Calculated properties

Fe1 O7 P2 Zn1 (P1, No. 1) / HSE06 / electron effective mass: 0.56 m0
Ba1 O6 Pb1 S1 (P312, No. 149) / r2SCAN / electron effective mass: 0.48 m0
Be3 Cd1 Se1 Te3 (Amm2, No. 38) / mBEEF / electron effective mass: 0.21 m0
As2 Ca1 Si1 (I-42d, No. 122) / GLLB-SC / electron effective mass: 0.48 m0
Be1 Cd1 Se4 Zn2 (P-42m, No. 111) / MGGAC / electron effective mass: 0.20 m0
Hg3 Mg1 S3 Te1 (Pmn2_1, No. 31) / HSE06 / electron effective mass: 0.11 m0
PbZn3SSe3 (P3m1) / vdW-DF2 / electron effective mass: 0.78 m0
Cd1 In2 O6 Si1 (R-3, No. 148) / TM / electron effective mass: 0.20 m0
Ca6 S1 Se3 Te2 (C2/m, No. 12) / PBEsol (remark: doubtful) / electron effective mass: 0.37 m0
As1 Ga4 P1 Sb2 (Amm2, No. 38) / r2SCAN+D4 / electron effective mass: 0.06 m0
Ga1 N2 Y1 (R3m, No. 160) / r2SCAN / electron effective mass: 0.20 m0
K3 Rh3 Se5 Te1 (Cm, No. 8) / r2SCAN (remark: doubtful) / electron effective mass: 0.33 m0